Calculated properties

According to GAM, orthorhombic Hg₂Cd₄SeSTe₄ (space group C222, No. 21) (ε_biax = +1% in the (001) plane, all other strains zero) has an energy relative to the unstrained cell of 0.760 meV/atom and a mean in-plane stress, positive in tension of 0.650 GPa.
According to PBEsol, cubic LiRb₂AsF₆ (space group Fm3̄m, No. 225) (under uniaxial strain of -3.6% in the [001] direction, other dimensions fixed) has an energy relative to the unstrained cell of 4.127 meV/atom and a uniaxial stress, positive in tension of -2.746 GPa.
According to rev-vdW-DF2, rhombohedral Sb₄S₃ (space group R3̄m, No. 166) ((0001) in-plane biaxial strain of +2%) has an energy relative to the unstrained cell of 5.422 meV/atom and a mean in-plane stress, positive in tension of 1.664 GPa.
According to PET-OMat-S (machine-learned potential), c-boron nitride (ε_biax = +2% in the (111) plane, all other strains zero) has an energy relative to the unstrained cell of 14.23 meV/atom and a mean in-plane stress, positive in tension of 18.47 GPa.
At the SevenNet-l3i5 (machine-learned potential) level, rutile vanadium dioxide (-2.4% uniaxial strain parallel to [110]) (remark: doubtful: it relaxed to a cell whose proportions differ from the given one's by over 8%) shows an energy relative to the unstrained cell of 7.247 meV/atom and a uniaxial stress, positive in tension of -9.682 GPa.
At the MACE-MPA-0 (machine-learned potential) level, rhombohedral ordered Si₂.₅Ge₁.₅C (space group R3m, No. 160) (+4.5% shear deformation between [112̄0] and [11̄00]) shows an energy relative to the unstrained cell of 2.492 meV/atom and a shear stress of 1.064 GPa.
At the PET-OMAD-S (machine-learned potential) level, orthorhombic CuBa₂O₃ (space group Immm, No. 71) (+1.2% uniaxial strain parallel to [010]) shows an energy relative to the unstrained cell of 0.685 meV/atom and a uniaxial stress, positive in tension of 1.213 GPa.
According to rev-vdW-DF2, HfCl4 (space group P2/c) (+1% biaxial strain in the (001) plane) has an energy relative to the unstrained cell of 0.120 meV/atom and a mean in-plane stress, positive in tension of 0.204 GPa.